Simulation summary

An ordered monolayer of the carboxylic acid C12H25NO2 (R-COOH → RCOO* + H*, R = 11-aminoundecyl, H* on a surface anion) on bare monoclinic WO3(001) (3.69 molecules per nm², 2 per cell) was studied in rev-vdW-DF2 (remark: protons moved, so the layer isn't quite the equation's product), where its count of tail torsion angles in the gauche state equals 0 per cell, its mean molecule–substrate bond count equals 1 per molecule and its average length of the bonds between the molecule's oxygen and surface tungsten equals 2.24 angstrom. Within r²SCAN, P on Si's site near the interface of SiO2 on the polar faces of 4H-SiC (5.8 Å into the 4H-SiC from interface 1, the Si face, (0001), of 4H-SiC against SiO2) (remark: one site in one model; shallow levels aren't counted) is found to have a thermodynamically stable charge state over the entire 4H-SiC band gap of 1 e. Within r²SCAN, polar orthorhombic (Pca21) ZrO2 with Y on 6.25% of the cation sites and Cl on 3.12% of the anion sites (stress-free, one quasi-random Zr30Y2O62Cl2 cell, uniform polarization reversal with oxygen crossing the cation planes, through Pbcm) (remark: not checked against measurements) is found to have a polarization switching barrier of 116.5 meV per formula unit, an energy offset of the reversed-polarization state from the starting state, without dopant migration of 1.8 meV per formula unit and a half the switched polarization along c of 63.7 μC/cm². Within PBEsol on r²SCAN+rVV10 geometries, a free-standing (001) film of 6 cation layers cut from polar orthorhombic (Pca21) Hf0.5Zr0.5O2 (polar axis c, Hf and Zr in alternate planes, 1×2 cell, with 2 × (OH⁻ added on the positive face and H⁺ added on the negative face), doped with 1 Ta for Hf and 1 N for O per 53 Å² cell, dopants in the outermost cation layer at the polarization's positive face) (remark: the same calculation in r2SCAN+rVV10 missed its lab check; includes a lasting rearrangement of the host) is found to have an E_seg relative to the middle of the film (negative means favorable) of -1.253 eV per Ta. Within transition-state theory on RPBE//r²SCAN+rVV10, the ligand transfer F* + AlH(CH3)2 → H* + AlF(CH3)2, which hands H to a top Si atom (originally bonded to 3 O and 1 F) on a-SiO2 with an areal fluorine density of 4.1×10¹⁴ cm⁻² (A = 1.45 nm² per surface cell) (remark: r2SCAN+rVV10 missed its lab check on barriers; a higher saddle may lie on the way; one patch of a glass that a learned potential made; the surface is metastable, as it has a lower form) is found to have a base-10 logarithm of the forward rate per unoccupied site in s⁻¹, from the gas at 1 Torr, 150 °C of -3.2, a base-10 logarithm of the forward rate per unoccupied site in s⁻¹, from the gas at 1 Torr, 250 °C of -2.6 and a base-10 logarithm of the forward rate per unoccupied site in s⁻¹, from the gas at 1 Torr, 350 °C of -2.1. An O atom (bonded to 1 Ga and 2 Zn at 1.80 to 1.96 Å) in amorphous Ga-Zn oxide (Ga:Zn = 1:2) (defect-free, quenched sample 3) was studied in HSE06 on r²SCAN geometries (remark: such values missed their lab check; a learned potential made the glass), where its ¹⁷O quadrupole coupling C_Q (eQV_zz/h) equals 4.93 MHz. A substitutional molybdenum impurity at the carbon site in orthorhombic Si2CN4 [Aea2, #41] was studied in HSE, where its minimum Mo–N interatomic distance in charge state +2 equals 1.70 angstrom, its Mo dopant offset from the lattice site at q = +2 equals 1.19 angstrom, its minimum Mo–N interatomic distance in charge state +1 equals 1.72 angstrom, its Mo dopant offset from the lattice site at q = +1 equals 1.03 angstrom, its minimum Mo–N interatomic distance in charge state 0 equals 1.74 angstrom and its Mo dopant offset from the lattice site at q = 0 equals 1.22 angstrom. A silicon–aluminum defect pair (Si(C)–Al(Si)) in 4H-SiC [P63mc, #186] (4H polytype, charge 0, spin 1/2, on the quasi-cubic site of C and the quasi-cubic site of Si, about C3v symmetry, nucleus: Si with 3 Si at 2.16 to 2.17 Å and 1 Al at 2.36 Å, part of the defect and with the most spin) was studied in r²SCAN on HSE06 geometries, where its Voronoi spin population of the atom equals 0.399 electrons. One impact of a neutral 25 eV Ar atom on initially bare monoclinic HfO2(-111), after adding 5.3 HF per nm² (incident along the normal, on a line that passes 1.68 Å from H 0.8 Å below the top and 1.51 Å from O 1.7 Å below the top, slab at 0 K, depths below the host's highest atom, negative above it) was studied in r²SCAN molecular dynamics (remark: the total energy wasn't well conserved; one trajectory, not a mean), where its substrate kinetic energy E_k at 1.2 fs equals 0.00 eV, its substrate kinetic energy E_k at 7.1 fs equals 0.00 eV, its substrate kinetic energy E_k at 13 fs equals 0.00 eV, its substrate kinetic energy E_k at 18.9 fs equals 0.11 eV, its substrate kinetic energy E_k at 26.2 fs equals 1.24 eV and its substrate kinetic energy E_k at 31.7 fs equals 5.11 eV. An O atom (bonded to 2 In and 2 Zn at 2.00 to 2.22 Å) (the lower in coupling of 2 such) in a-In-Zn-O (cation ratio In:Zn = 1:2) (non-defective cell, melt-quench realization 7) was studied in HSE06 on r²SCAN geometries (remark: such values missed their lab check; a learned potential made the glass), where its ¹⁷O quadrupole coupling C_Q (eQV_zz/h) equals -2.94 MHz. A Zn atom (bonded to 4 O; 3.98 Å from the defect) at interstitial H (charge -1; as H on metal; nearest metals Zn at 1.6 Å, Zn at 1.7 Å, Ga at 2.8 Å, Ga at 3.3 Å and Zn at 3.4 Å) in a-Ga-Zn-O (cation ratio Ga:Zn = 1:1) was studied in HSE06 on r²SCAN geometries (remark: such values missed their lab check; a learned potential made the glass; usually not the lowest form at this charge; includes a lasting rearrangement of the glass), where its ⁶⁷Zn quadrupole coupling constant (C_Q) equals 15.1 MHz. Within PBEsol + Kubo-Greenwood, randomly placed S atoms on Si sites in NiSi [Pnma] (6.2 per 100 lattice sites, or 12% of the Si sites, atoms at rest, averaged over directions) is found to have a residual resistivity ρ_0 of 71.6 uOhm cm and a concentration-normalised residual resistivity of the defects of 11 μΩ cm per % of sites. Within r²SCAN, one helium atom introduced into the amorphous Ti42Si8N50 structure (in one cell, at the most stable site, with nearby atoms N 2.40, N 2.48, N 2.53, N 2.60, N 2.65, Ti 2.66, Ti 2.89, Ti 3.03, Ti 3.18, Ti 3.19, Ti 3.20, Ti 3.26 Å away) (remark: a learned potential made the glass) is found to have a lowest of the three He vibrational frequencies with host atoms fixed of 190 1/cm, a frequency of the second-lowest of the three helium vibrational modes with the host held fixed of 322 1/cm and a highest of the three He vibrational frequencies with host atoms fixed of 459 1/cm. TaCl5* → TaCl4* + Cl* on Ta-precovered, Si-terminated TaSi2(10-12) (17.7 Ta/nm²) (lateral cell area: 1.53 nm²) was studied in optB88-vdW//rev-vdW-DF2 (remark: the same calculation in rev-vdW-DF2 missed its lab check on clean surfaces' barriers; the layer has a lower arrangement that the search missed; the surface itself rearranges), where its transition-state energy referenced to the vapor-phase reactant equals -5.80 eV and its change in apparent activation energy relative to the clean surface, both measured from the gas phase equals -4.40 eV. A C atom (bonded to 3 H and N; one of 8 alike) of intact adsorbed Hf(NMe2)4 on (001)-oriented anatase TiO2 after surface hydroxylation (4.7 × 10¹⁴ terminal OH groups/cm²) (coverage = 0.78/nm2) was studied in r²SCAN ΔSCF on r²SCAN+rVV10 geometries (remark: not checked against measurements; the real surface's full reconstruction is left out; at best metastable, as a reacted form is lower), where its carbon 1s core-electron binding-energy shift relative to C bonded to 3 H and N in gaseous Hf(NMe2)4, averaged over 8 such atoms equals -0.08 eV, its initial-state part of the C 1s shift relative to C bonded to 3 H and N in gaseous Hf(NMe2)4, a mean over 8 such atoms equals 0.97 eV and its final-state relaxation contribution to the C 1s BE shift with respect to C bonded to 3 H and N in the gas-phase tetrakis(dimethylamido)hafnium molecule, averaged over 8 such atoms equals -1.05 eV. The band of the rock of CH3 bonded to Si (mixed with the antisymmetric Si-C stretch of CH3 bonded to Si; the 3rd highest in wavenumber of 3 such; 2 modes per cell) at the reacting site after the step SiMe3(NMe2) → SiMe3* + NMe2* on bare Ag(111) (1.2 nm² cell) was studied in GGA-PBEsol (remark: not checked against measurements; the product may have lower forms), where its absolute IR intensity A per cell (E-field perpendicular to the surface) equals 0.1 km/mol. Within DD-PBE0 on HSE06 geometries, Zn on Ga's site next to a vacancy of O in β-Ga2O3 [C2/m] (charge 0, spin 1/2, on the O site with 3 Ga at a mean 1.91 Å and the Ga site with 6 O at a mean 2.00 Å, about C1 symmetry, nucleus: Ga with 3 O at 1.84 to 1.88 Å, with the most spin) (remark: this charge is never the stable one; the isotropic part lacks core polarization) is found to have an isotropic hf interaction constant a of ⁶⁹Ga of 2478 MHz and a b(⁶⁹Ga) (axial hf term, A∥ = a + 2b) of 79.0 MHz. Within PBE0-D3(BJ)//ωB97X-D3(BJ), the gas-phase oxidative addition Rh(acac) + Cl2 → Rh(acac)Cl2 (acac: acetylacetonate) (remark: the same calculation in ωB97M-V missed its lab check on transition metals' reaction enthalpies; a ground state's spin is unsure) is found to have a ΔH of reaction at 298 K of -328.3 kJ mol⁻¹. An O atom (bonded to 3 Ga; 3.19 Å from the defect) at an O vacancy holding one H (charge +1; as H on metal; the missing O was bonded to 1 In, 1 Ga and 1 Zn; nearest metals Ga at 1.9 Å, In at 2.2 Å, Zn at 2.2 Å, Ga at 3.4 Å and Ga at 3.6 Å) in amorphous phase of In-Ga-Zn-O with 1:4:1 cation stoichiometry was studied in r²SCAN (remark: such values missed their lab check; a learned potential made the glass), where its ¹⁷O quadrupole coupling C_Q (eQV_zz/h) equals 6.05 MHz and its quadrupolar asymmetry parameter η_Q equals 0.12. Within HSE, Sc on Ba's site in rhombohedral BaTiO3 [R3m] (remark: less sure for a partly filled d or f shell; the host's gap is unsure; this method missed its lab check) is found to have a donor level (0/1+) above E_v of 3.56 eV and a donor level (0/1+) below E_c of 0.60 eV. Within r²SCAN molecular dynamics, the recoil ejection of Cl from the surface of clean Cu(110) surface after addition of 16.7 Cl/nm² (PKA: Cl with 2 Cl–Cu bonds to the surface, depth from topmost atom: 2.61 Å, E_PKA = 5.866 eV, direction: outward normal, cell: 0.72 nm², temperature: 0 K, one trajectory) is found to have a largest force drawing Cl back toward the surface of 1.49 eV/Å, a height of the Cl atom above its initial position when the force peaks of 0.52 angstrom, an angle between the flight direction and the surface normal as the Cl comes clear of 8 °, a parallel kinetic energy E_∥ of Cl on clearing the surface of 0.02 eV, a substrate kinetic energy as the chlorine atom escapes from the surface of 0.77 eV and a displacement of the most displaced slab atom as the chlorine atom clears the surface of 0.86 angstrom. The etch step (*Ge)GeF3 + Br(g) → *Ge• + GeBrF3(g) (Br• breaking the last Ge-Ge back bond; once the site has reacted with 2 F2) on Ge(100)-(2×1):F with one F on each dimer atom (A = 1.28 nm² per surface cell) was studied in rev-vdW-DF2//r²SCAN+rVV10 (remark: r2SCAN+rVV10 missed its lab check on barriers; a barrierless path may exist; any barrier to the etchant's arrival is left out; other bonds change too; semilocal DFT tends to lower or remove radicals' barriers; the saddle covers only a later part of the step), where its overall activation barrier including product desorption (maximum energy increase from any state to a subsequent one) equals 0.52 eV. Sc-doped monoclinic HfO2 (P21/c) with Sc on 12.5% of cation sites and charge-compensating vacancies on 3.12% of O sites (in-plane lattice fixed to the polar phase's (001) plane at 0% biaxial strain, most stable orientation of this phase, one Hf28Sc4O62 special quasirandom structure) was studied in r²SCAN+rVV10, where its Z*(Sc), mean equals 3.86 e, its Z*(Hf), mean equals 5.07 e and its Z*(O), mean equals -2.54 e. Within RPBE, an O₂Si-back-bonded Si dangling bond near the SiO2/Si(001) interface of model 2 (0.9 Å into the amorphous SiO2 from interface 1, total charge 0, reaction: Si-F + H2O → Si-OH + HF) (remark: one path at one site in one model; the products have a lower arrangement; not checked against measurements) is found to have an energy of the final state with respect to the neutral passivated site alone and a free H2O molecule of 0.72 eV.